Calculated properties

[HSE06 on r²SCAN geometries] amorphous In-Zn mixed oxide with a molar In-to-Zn ratio of 5:1, O atom (bonded to 3 In; 3.76 Å from the defect) at interstitial H (charge +1; as a hydroxyl; nearest metals In at 2.6 Å, In at 2.8 Å, In at 2.9 Å, In at 2.9 Å and In at 3.1 Å) (remark: such values missed their lab check; a learned potential made the glass): quadrupole coupling C_Q of ¹⁷O = 5.09 MHz
[HSE06 hybrid DFT] cubic Y2O3, complex formed by Zr incorporated on the Y sublattice and F incorporated on the O sublattice, ground-state structure at each charge state q (remark: the supercell may bias an open shell's anisotropy; not checked against measurements): lowest principal value of the elastic dipole (positive if it expands the crystal) (charge +1, Fermi level at the valence band top) = -5.1 eV, middle principal value of the elastic dipole (positive if it expands the crystal) (charge +1, Fermi level at the valence band top) = -1.5 eV, highest principal value of the elastic dipole (positive if it expands the crystal) (charge +1, Fermi level at the valence band top) = 0.3 eV
[r2SCAN meta-GGA] 4H-SiC, complex formed by Mg incorporated on the Si sublattice and F incorporated on the C sublattice, 4H phase, q = +1, Si and C lattice sites with 4 Si–C distances of 1.88–1.89 Å and 4 C–Si distances of 1.88–1.90 Å, respectively (remark: such values missed their lab check): initial-state Si 2p binding-energy shift from the perfect crystal (one atom 2.5 Å from the defect's centre) = 1.50 eV, initial-state C 1s binding-energy shift from the perfect crystal (mean over 2 atoms 2.5 Å from the defect's centre) = -0.91 eV, initial-state C 1s binding-energy shift from the perfect crystal (one atom 2.6 Å from the defect's centre) = -0.76 eV, initial-state Si 2p binding-energy shift from the perfect crystal (mean over 2 atoms 2.7 Å from the defect's centre) = 1.46 eV, initial-state C 1s binding-energy shift from the perfect crystal (one atom 2.8 Å from the defect's centre) = 0.58 eV, initial-state C 1s binding-energy shift from the perfect crystal (one atom 3.3 Å from the defect's centre) = 0.87 eV
[r2SCAN meta-GGA] AlN, complex formed by a native N interstitial and Si incorporated on the Al sublattice, charge +1, Cs symmetry, atom: the defect's N, with 1 N, 1 Si and 3 Al as neighbours: single-atom (Einstein) wavenumber (stiffest axis, with all other atoms held) = 1092 cm-1, single-atom (Einstein) wavenumber (middle axis, with all other atoms held) = 629 cm-1, single-atom (Einstein) wavenumber (softest axis, with all other atoms held) = 312 cm-1
[ωB97M-V//ωB97X-D3(BJ) (ωB97X-V for some structures)] intermediate species in the vapor-phase oxidative addition Mo(CO)5 + HBr → MoHBr(CO)5, in the singlet state, with the new bonds and those yet to be cleaved (remark: not checked against measurements): enthalpy at 298 K relative to the separated reactants = -46.9 kJ/mol
[GGA-PBEsol] Al diffusion along the Σ3 (112)[1-10] symmetric tilt grain boundary in fcc Cu (remark: the same calculation in r2SCAN missed its lab check): activation energy including any defect formation (along [1-10]) = 1.36 eV, activation energy including any defect formation (along [11-1]) = 1.65 eV, activation energy in the easiest direction minus the bulk's = -0.62 eV, activation energy in the easiest direction minus the bulk's, plus the segregation energy = -0.73 eV
[r2SCAN meta-GGA] single interstitial La atom in a-Hf41Si11N48, optimized from starting points in the largest free-volume pockets, avg. over sites (remark: this method missed its lab check; a learned potential made the glass; single hops understate the barrier to diffusion): barrier of the easiest single hop = 2.02 eV, solution energy at the easiest hop's saddle (against bulk La) = 1.76 eV
[r²SCAN + defect scattering theory] CoSi2 [Fm-3m, #225], interstitial O atom, one host Co atom pushed out of its lattice position (remark: not checked against measurements; less reliable, as a host atom has left its site; another form may be the real one; another form has nearly the same energy): residual resistivity in the dilute limit = 26.0 μΩ cm per at.%
[HSE06 hybrid DFT] HfZrO4 [Pc, #7], complex formed by a missing O atom and Ta incorporated on the Hf sublattice, polar orthorhombic phase, Hf and Zr in alternate (001) planes, charge 0, spin 1/2, on the O site with 2 Hf and 2 Zr at a mean 2.19 Å, about C1 symmetry, nucleus: O with 2 Zr at 2.02 to 2.18 Å and 1 Hf at 2.08 Å, 3.5 Å from the atom with the most spin: isotropic ¹⁷O hyperfine coupling a = -12.0 MHz, axial ¹⁷O hyperfine coupling b (A∥ = a + 2b) = -2.56 MHz, quadrupole coupling eQVzz/h of ¹⁷O = 1.73 MHz, field-gradient asymmetry η = 0.60, net spin on the atom (in its Voronoi cell) = 0.033 electrons, net s spin on the atom (in its PAW sphere) = 0.001 electrons
[HSE06+rVV10 on r²SCAN+rVV10 geometries] one Sr atom on free-standing monolayer 1T-PtSe2 with one Se vacancy in the upper face (remark: not checked against measurements): barrier to pass through the sheet from where it lands (from above) = 2.97 eV, barrier to pass through the sheet from where it lands (from below) = 2.53 eV
[r²SCAN+rVV10] (110)-oriented α-PdCl2, top Pd atom (originally bonded to 4 Cl) carrying 2 PEt3, cell area 1.55 nm²: Bader charge of the Pd atom = 0.29 e, total Bader charge of the ligands = 1.02 e, outward displacement of the Pd atom = 1.68 Å, length of the Pd atom's shortest bond to the surface = 2.45 Å, number of the Pd atom's remaining bonds to the surface = 2
[LAK with a full core hole on r²SCAN geometries] low-density amorphous InGaZnO4 (5.53 g/cm³), O atom (neighbours Ga at 1.78 Å (which has 4 O), In at 1.98 Å (4 O); 3.89 Å from the defect) at an O vacancy (charge +2; the missing O was bonded to 3 In and 1 Zn; nearest metals In at 2.2 Å, In at 2.4 Å, In at 2.8 Å, In at 3.3 Å and Zn at 3.5 Å), broadened by 1 eV, energy scale aligned to the experimental peak of ZnO (remark: not checked against measurements; a learned potential made the glass; includes a lasting rearrangement of the glass): peak cross-section of the O K-edge absorption (1st of 3 peaks) = 0.93 Mb, peak cross-section of the O K-edge absorption (2nd of 3 peaks) = 0.73 Mb, peak cross-section of the O K-edge absorption (3rd of 3 peaks) = 0.45 Mb
[PBEsol ΔSCF on r²SCAN+rVV10 geometries] silicon (100) surface (2×1) whose dimers each carry one hydrogen atom and one NH2 group, with all the groups on the same side of the row, C atom (bonded to 3 H and N; one of 8 alike) of intact adsorbed Zr(NMe2)4, θ = 0.85 nm⁻² (remark: its lab check passed, but had no case like this): core-level C 1s binding energy (from the vacuum level of the adsorbate-free surface, calibrated to one measured line) = 289.69 eV
[RPBE on rescaled r²SCAN geometries] Ru [P63/mmc], Cl-H pair (Cl off-centre on a vacant Ru site and interstitial H), 96-site supercell, 4.85 Å apart, sharing no host neighbours, Cl beside 3 Ru, H beside 6 Ru (remark: not checked against measurements; may include binding to the vacancy beside Cl): binding energy (positive if they attract) = -0.026 eV
[DD-PBE0 on HSE06 geometries] rutile SnO2 [P4_2/mnm, #136], Zn incorporated on the Sn sublattice, charge -1, spin 1/2, about Cs symmetry, nucleus: Sn with 6 O at 2.02 to 2.09 Å, 4.82 Å from the atom with the most spin, mean of 2 alike: net spin on the atom (in its Voronoi cell) = 0.000 electrons
[DFT-LDA] antipolar orthorhombic (Pbca) Hf0.5Zr0.5O2 with uncompensated vacancies on 1.56% of the O sites, clamped to the polar phase's (001) plane at 0% biaxial strain, in its own lowest orientation, one quasi-random Hf16Zr16O63 cell (remark: not checked against measurements): energy relative to the polar Pca21 film = -17.5 meV per formula unit
[r²SCAN with a full core hole] amorphous In-Ga-Zn oxide (In:Ga:Zn = 1:1:4), O atom (neighbours Zn at 1.96 Å (which has 4 O), Zn at 2.04 Å (4 O), Zn at 2.05 Å (4 O), In at 2.14 Å (5 O); 2.43 Å from the defect) at an O vacancy (charge +2; the missing O was bonded to 1 In and 3 Zn; nearest metals Zn at 1.8 Å, Zn at 2.0 Å, Zn at 2.2 Å, In at 2.4 Å and Ga at 3.5 Å), 1 eV broadening, energy scale calibrated to ZnO's measured peak (remark: such values missed their lab check; a learned potential made the glass): onset of the O K-edge absorption (where the cross-section reaches 0.25 Mb) = 531.87 eV, centroid of the O K-edge absorption (over 528 to 548 eV) = 538.51 eV, peak energy of the O K-edge absorption (1st of 2 peaks) = 535.0 eV, peak energy of the O K-edge absorption (2nd of 2 peaks) = 542.7 eV
[r²SCAN+rVV10 on rev-vdW-DF2 geometries] clean Mo(110), ordered monolayer of the sulfonic acid C10H5F17O3S (R-SO3H → RSO3* + ½ H2, R = 1H,1H,2H,2H-perfluorodecyl) (remark: not checked against measurements; a small difference, which magnifies errors): reaction energy per added molecule (on going from 2.38 to 2.86 per nm², negative if favourable) = -3.5 eV, reaction energy per added molecule (on going from 2.86 to 3.58 per nm², negative if favourable) = -3.4 eV
[rev-vdW-DF2] interstitial carbon in the subsurface region of stepped Rh(211), C coverage of 1.4 atoms/nm², most favorable site 2.15 to 4.3 Å beneath the surface: largest displacement of a host atom = 0.14 Å, strain energy of the host lattice = 0.57 eV
[DD-PBE0 on HSE06 geometries] wurtzite GaN [P63mc], Li on Ga's site next to interstitial Li, charge +1, spin 1, about Cs symmetry: net spin on all the Ga atoms = -0.03 electrons, net spin on all the Li atoms = 0.07 electrons, net spin on all the N atoms = 1.96 electrons
[r²SCAN+rVV10] bare InP(110), C atom (in C2H6In; bonded to 3 H and In; C-In 2.16 Å) of the adsorbed product of the step InMe3 → InMe2* + Me*, coverage 0.68 per nm² (remark: the product may have lower forms): bond length C-H = 1.09 Å, height above the adsorbate-free surface's top heavy atom = 3.2 Å
[rev-vdW-DF2] unfunctionalized RuAl(110), ordered monolayer of the alkyne C20H38 (R-C≡CH → RCC* + ½ H2, R = octadecyl), grafting density 3.99 molecules/nm², 1 per simulation cell (remark: not checked against measurements; r2SCAN+rVV10's magnetism here may be an artefact): reaction energy per molecule (from the uncoated surface and the gas, negative if favourable) = -3.70 eV, reaction energy per area (from the uncoated surface and the gas, negative if favourable) = -14.8 eV/nm², work function of the uncoated surface = 4.97 eV
[HSE06 hybrid DFT] one Si atom replacing C in the vicinity of the Al2O3/4H-SiC(0001) interface, 3.2 Å into the 4H-SiC from interface 2, the C face, (000-1), of 4H-SiC against Al2O3, at a site bonded to 4 Si, Fermi level at the VBM of 4H-SiC, against Si and graphite (remark: one site in one model; not checked against measurements): formation energy (charge +2) = 3.26 eV, formation energy (charge +1) = 3.08 eV, formation energy (charge 0) = 3.43 eV, formation energy (charge -1) = 6.37 eV, formation energy (charge -2) = 8.21 eV
[r2SCAN meta-GGA] N dangling bond back-bonded to two Si with F added, near the interface of Si3N4 with the polar faces of GaN, interface 1 between GaN (Ga face, (0001)) and amorphous Si3N4, 2.7 Å into the Si3N4 (remark: one site in one model; the glass itself may hold the carrier; a lower structure may be missing; the passivant doesn't stay bonded at the defect; the defect moves or rebonds away from this site; the same calculation in HSE06 missed its lab check): transition level above valence band of GaN (-1/-2) = 1.43 eV